First-principles data

[DFT (r2SCAN)] RhCo2Sn (P4/mmm): minimum optical phonon frequency ω_min at the Γ point (imaginary modes negative) = 116.5 cm^-1